Simulation summary

1. Y₂MoTiO₇ (I4₁/a, No. 88), random mixed crystal: r2SCAN+U mean magnitude of m_s(Mo) inside atomic spheres 1.11 Bohr magnetons
2. V₀.₂₅Ge₀.₇₅O₂ (P4₂/mnm, No. 136), random mixed crystal: r2SCAN+U mean magnitude of m_s(V) inside atomic spheres 0.83 Bohr magnetons